Simulation summary

Crystal  Symmetry  Case  Theory  Remark  Total energy with respect to the P63mc-ordered phase [meV per atom]
SnSiC₂  P3m1, No. 156  ordered, space group P3m1, 25% unlike pairs  GGA-PBEsol  doubtful: it includes the strain energy of another functional's geometry  20.27
WSSe  P6̄m2, No. 187  ordered, space group P6̄m2, 30% unlike pairs  GFN1-xTB (tight binding)  -  -3.750
TiSiC₂  P3m1, No. 156  ordered, space group P3m1, 38% unlike pairs  r²SCAN  doubtful: it includes the strain energy of another functional's geometry  -3.648
Zn₂SSe  P3m1, No. 156  ordered, space group P3m1, 25% unlike pairs  Stillinger-Weber (force field)  -  -2.197
ZrSiC₂  P3m1, No. 156  ordered, space group P3m1, 38% unlike pairs  rSCAN  doubtful: it includes the strain energy of another functional's geometry  -11.23
WSeTe  P3̄m1, No. 164  ordered, space group P3̄m1, 10% unlike pairs  GGA-PBE  doubtful: it includes the strain energy of another functional's geometry  3.985
AlCrTiC  P3̄m1, No. 164  ordered, space group P3m1, 17% unlike pairs  GGA-PBE  doubtful: it includes the strain energy of another functional's geometry  31.81
WSiC2  P3m1  P3m1 order with 38% unlike pairs  GGA-PBE  doubtful: it includes the strain energy of another functional's geometry  -37.76